| crystal | case | method | remark | result |
|---|---|---|---|---|
| hydroxylated wurtzite ZnO(0001) (5.6 bridging OH/nm²) | surface Zn atom (bonded to 3 O, and to O of the adsorbate; 1.4 Å below the adsorbate-free surface's top heavy atom; one of 3 alike) beside the adsorbed product of the step OH* + MeSO3H → O3SMe* + H2O, adsorbed at a surface density of 0.92 × 10¹⁴ per cm² | r²SCAN+rVV10 | the slab has an unscreened polarization field; the product may have lower forms | min. Zn-O bond distance 1.93 angstrom; max. Zn-O bond distance 1.97 angstrom; zinc–oxygen bond distance to the adsorbate 2.16 angstrom |
| clean amorphous InGaZnO$_{4}$ | surface Zn atom (bonded to 4 O; 1.6 Å below the adsorbate-free surface's top heavy atom) beside the adsorbed product of the step Ta(NMe2)5 → Ta(NMe2)4* + NMe2*, adsorbed at a surface density of 0.86 × 10¹⁴ per cm² | r²SCAN+rVV10 | one small patch, and a learned potential made the glass; the product may have lower forms | min. Zn-O bond distance 1.92 angstrom; max. Zn-O bond distance 2.03 angstrom |